[r2SCAN on HSE06 geometries] hexagonal La2O3 (P-3m1), F on O's site next to Zr on La's site, charge +1, spin 1/2, on the O site with 6 La at a mean 2.73 Å, about C1 symmetry, nucleus: La with 7 O at 2.37 to 2.97 Å, 3.57 Å from the atom with the most spin (remark: hardly checked against measurements for such a metal; the isotropic part lacks core polarization): isotropic ¹³⁹La hyperfine coupling a = -6.26 MHz, axial ¹³⁹La hyperfine coupling b (A∥ = a + 2b) = 4.81 MHz